DFT results

Experiment gives Si0.5Ge0.5 (alloy, amorphous) an optical gap of 1.45 eV (film, hydrogenated a-Si,Ge:H, about 50 at.% Ge, glow discharge, Tauc plot). Within SOGGA11-X, zinc-blende SiGe (space group F4̄3m) (+1% isotropic strain within the (110) plane) is found to have a theoretical band gap Eg of 2.7 eV. Within GFN1-xTB (tight binding), Al3BP3As (space group Pmm2) is found to have a frequency of the lowest Γ-point optical mode (negative values denote imaginary frequencies) of 65.93 cm^-1.